Computed values

crystal & space group & functional & result \\
\hline
monoclinic LiMnP$_{2}$S$_{6}$ & C2/c, No. 15 & r2SCAN+rVV10 & hole DOS mass m$_{dh}$ 4.8 mₑ; effective DOS N$_{v}$ (T = 300 K) 2.6e+20 cm⁻³; VB1–VB2 splitting in the spin channel of the VBM 0.00 eV \\
monoclinic Pa(SeO$_{3}$)$_{2}$F & C2/c, No. 15 & r²SCAN & electron effective mass along the a axis 13 mₑ; b-axis electron effective mass 28 mₑ; electron effective mass perpendicular to the ab plane 43 mₑ \\